Computed values

compound  system  method  remark  adsorption energy (negative if bound) [eV]
H<sub>2</sub>O<sub>2</sub>/β-Si<sub>3</sub>N<sub>4</sub>(0001) with 6.0 OH and 6.0 NH per nm²  molecularly adsorbed at 0.67 per nm²  ωB97M-V//r2SCAN+rVV10  not checked against measurements; the surface is metastable, as it has a lower form  -0.68
SiCl<sub>2</sub> adsorbed on α-cristobalite SiO<sub>2</sub>(101) with 4.9 × 10¹⁴ single silanols per cm²  molecularly adsorbed at 0.61 per nm²  r2SCAN+rVV10 in VASP  this method missed its lab check; at best metastable, as a reacted form is lower in r2SCAN+rVV10  -0.87